First-principles data

Y3Rh9B2As (space group P-3m1)
functional: r2SCAN meta-GGA
imaginary part of the interband dielectric function at 0.5 eV: 6.3
imaginary part of the interband dielectric function at 0.75 eV: 7.7
imaginary part of the interband dielectric function at 1 eV: 21
imaginary part of the interband dielectric function at 1.25 eV: 32
imaginary part of the interband dielectric function at 1.5 eV: 39
imaginary part of the interband dielectric function at 2 eV: 27

CaCuGa2Al (space group I-4m2)
functional: r2SCAN meta-GGA
imaginary part of the interband dielectric function at 0.5 eV: 21
imaginary part of the interband dielectric function at 0.75 eV: 23
imaginary part of the interband dielectric function at 1 eV: 19
imaginary part of the interband dielectric function at 1.25 eV: 12
imaginary part of the interband dielectric function at 1.5 eV: 10
imaginary part of the interband dielectric function at 2 eV: 20

Zr4CuAg (space group P4/mmm)
functional: r2SCAN meta-GGA
imaginary part of the interband dielectric function at 0.5 eV: 58
imaginary part of the interband dielectric function at 0.75 eV: 53
imaginary part of the interband dielectric function at 1 eV: 34
imaginary part of the interband dielectric function at 1.25 eV: 31
imaginary part of the interband dielectric function at 1.5 eV: 31
imaginary part of the interband dielectric function at 2 eV: 23

orthorhombic dinickel silicide
functional: r2SCAN meta-GGA
imaginary part of the interband dielectric function at 0.5 eV: 31
imaginary part of the interband dielectric function at 0.75 eV: 34
imaginary part of the interband dielectric function at 1 eV: 38
imaginary part of the interband dielectric function at 1.25 eV: 26
imaginary part of the interband dielectric function at 1.5 eV: 20
imaginary part of the interband dielectric function at 2 eV: 17

MoPt2GeSi2 (space group Pmc2_1)
functional: r2SCAN meta-GGA
imaginary part of the interband dielectric function at 0.5 eV: 18
imaginary part of the interband dielectric function at 0.75 eV: 9.4
imaginary part of the interband dielectric function at 1 eV: 8.5
imaginary part of the interband dielectric function at 1.25 eV: 10
imaginary part of the interband dielectric function at 1.5 eV: 15
imaginary part of the interband dielectric function at 2 eV: 17

LaMgAl4 (space group P6/mmm)
functional: r2SCAN meta-GGA
imaginary part of the interband dielectric function at 3 eV: 15
imaginary part of the interband dielectric function at 5 eV: 7.0

NbVMn4 (space group F-43m)
functional: r2SCAN meta-GGA
imaginary part of the interband dielectric function at 3 eV: 20
imaginary part of the interband dielectric function at 5 eV: 10

AuInSn (space group F-43m)
functional: r2SCAN meta-GGA
imaginary part of the interband dielectric function at 0.5 eV: 54
imaginary part of the interband dielectric function at 0.75 eV: 39
imaginary part of the interband dielectric function at 1 eV: 24
imaginary part of the interband dielectric function at 1.25 eV: 24
imaginary part of the interband dielectric function at 1.5 eV: 38
imaginary part of the interband dielectric function at 2 eV: 36